Computed values

## gas-phase dissociative ionization e⁻ + AsH2(hmds) → AsH(hmds) + H⁺ + 2 e⁻, hmds: bis(trimethylsilyl)amido
B2GP-PLYP-D3(BJ)//ωB97X-D3(BJ) results
remark: not checked against measurements
thermochemical threshold energy at 0 K: 16.34 eV

## gas-phase ion-pair formation e⁻ + Te(tBu)Cl → TeCl⁻ + tBu⁺ + e⁻
ωB97M-V//ωB97X-D3(BJ) results
remark: not checked against measurements
thermochemical threshold energy at 0 K: 6.36 eV

## gas-phase ion-pair formation e⁻ + WCl5(NMe3) → WCl4(NMe3)⁺ + Cl⁻ + e⁻
PBE0-D3(BJ)//ωB97X-D3(BJ) results
remark: not checked against measurements
thermochemical threshold energy at 0 K: 6.36 eV

## the gas-phase dissociative ionization e⁻ + Co(CO)2(NO)(thf) → Co(CO)2(thf)⁺ + NO + 2 e⁻, thf: tetrahydrofuran
PBE0-D3(BJ)//ωB97X-D3(BJ) results
remark: not checked against measurements
thermochemical threshold energy at 0 K: 7.59 eV

## gas-phase dissociative ionization e⁻ + MnCp(CO)2(OH2) → Mn(CO)2(OH2) + Cp⁺ + 2 e⁻
PBE0-D3(BJ)//ωB97X-D3(BJ) results
remark: not checked against measurements; the double hybrid and the other functionals disagree
thermochemical threshold energy at 0 K: 11.78 eV

## the gas-phase dissociative electron attachment e⁻ + Ti(NMe2)3(SMe) → Ti(NMe2)2(SMe) + NMe2⁻
r2SCAN-D4//ωB97X-D3(BJ) results
remark: not checked against measurements
thermochemical threshold energy at 0 K: 2.97 eV

## gas-phase dissociative ionization e⁻ + B(CH2tBu)Cl2 → BCl2⁺ + CH2tBu + 2 e⁻
CCSD(T)//ωB97X-D3(BJ) results
remark: not checked against measurements
thermochemical threshold energy at 0 K: 11.74 eV

## gas-phase ion-pair formation e⁻ + Nb(O)Et3 → NbEt3⁺ + O⁻ + e⁻
r2SCAN-D4//ωB97X-D3(BJ) results
remark: not checked against measurements
thermochemical threshold energy at 0 K: 11.80 eV

## gas-phase dissociative ionization e⁻ + CoCp(SMe2) → CoCp⁺ + Me2S + 2 e⁻
PBE0-D3(BJ)//ωB97X-D3(BJ) results
remark: not checked against measurements
thermochemical threshold energy at 0 K: 8.10 eV

## gas-phase dissociative ionization e⁻ + TaMeCl4 → TaMeCl3⁺ + Cl + 2 e⁻
CCSD(T)//ωB97X-D3(BJ) results
remark: not checked against measurements
thermochemical threshold energy at 0 K: 10.65 eV

## gas-phase dissociative ionization e⁻ + SbCl3(SMe2) → SbCl2(SMe2)⁺ + Cl + 2 e⁻
r2SCAN-D4//ωB97X-D3(BJ) results
remark: not checked against measurements
thermochemical threshold energy at 0 K: 9.75 eV

## gas-phase reaction e + Co(OAc)3 → Co(OAc)2 + OAc⁺ + 2e with rearrangement of the cation
ωB97M-V//ωB97X-D3(BJ) results
remark: not checked against measurements
thermochemical threshold energy at 0 K: 9.83 eV

## the gas-phase dissociative electron attachment e⁻ + Cu(acac)(NMe3) → Cu(NMe3)⁻ (as loosely held pieces) + acac, acac: acetylacetonato
r2SCAN-D4//ωB97X-D3(BJ) results
remark: not checked against measurements
thermochemical threshold energy at 0 K: 3.49 eV

## the gas-phase dissociative ionization e⁻ + Co(CO)2(NO)(NMe3) → Co(CO)2(NO) + NMe3⁺ + 2 e⁻
r2SCAN-D4//ωB97X-D3(BJ) results
remark: not checked against measurements
thermochemical threshold energy at 0 K: 8.75 eV

## the gas-phase dissociative electron attachment e⁻ + MgCl(NiPr2) → Mg(NiPr2) + Cl⁻
ωB97M-V//ωB97X-D3(BJ) results
remark: not checked against measurements
thermochemical threshold energy at 0 K: 1.45 eV

## gas-phase ion-pair formation e⁻ + Ir(iPr-amd)(C2H4) → Ir(C2H4)⁻ + iPr-amd⁺ (rearranged) + e⁻, iPr-amd: N,N'-diisopropylacetamidinato
r2SCAN-D4//ωB97X-D3(BJ) results
remark: not checked against measurements; a ground state's spin is unsure
thermochemical threshold energy at 0 K: 8.63 eV

## gas-phase ion-pair process e⁻ + NbF4(NCO) → NbF4⁺ + NCO⁻ + e⁻
CCSD(T)//ωB97X-D3(BJ) results
remark: not checked against measurements
thermochemical threshold energy at 0 K: 8.49 eV

## gas-phase ion-pair formation e⁻ + WO(NMe2) → WO⁻ + NMe2⁺ (rearranged) + e⁻
ωB97M-V//ωB97X-D3(BJ) results
remark: not checked against measurements
thermochemical threshold energy at 0 K: 8.19 eV

## gas-phase dissociative ionization e⁻ + BH(tBu)2 → BH(tBu)⁺ (rearranged) + tBu + 2 e⁻
PBE0-D3(BJ)//ωB97X-D3(BJ) results
remark: not checked against measurements
thermochemical threshold energy at 0 K: 9.53 eV

## the gas-phase dissociative electron attachment e⁻ + Co(acac)(C4H6) → Co(C4H6) + acac⁻, acac: acetylacetonato, ligand: butadiene
r2SCAN-D4//ωB97X-D3(BJ) results
remark: not checked against measurements; a ground state's spin is unsure
thermochemical threshold energy at 0 K: 1.79 eV

## gas-phase ion-pair formation e⁻ + GeMe3(OSiH3) → GeMe2(OSiH3)⁺ + CH3⁻ + e⁻
CCSD(T)//ωB97X-D3(BJ) results
remark: not checked against measurements
thermochemical threshold energy at 0 K: 9.92 eV

## gas-phase dissociative ionization e⁻ + ScCl2(NHtBu) → ScCl2 + NHtBu⁺ (rearranged) + 2 e⁻
ωB97M-V//ωB97X-D3(BJ) results
remark: not checked against measurements; unsure, as CCSD(T) disagrees
thermochemical threshold energy at 0 K: 9.04 eV

## gas-phase dissociative ionization e⁻ + MgCp2(OH2) → MgCp2 + H2O⁺ + 2 e⁻
PBE0-D3(BJ)//ωB97X-D3(BJ) results
remark: not checked against measurements
thermochemical threshold energy at 0 K: 12.62 eV

## ionizing collision of an electron with a free PtF5 molecule producing PtF4 + F⁺ + 2e
CCSD(T)//ωB97X-D3(BJ) results
remark: not checked against measurements
thermochemical threshold energy at 0 K: 18.64 eV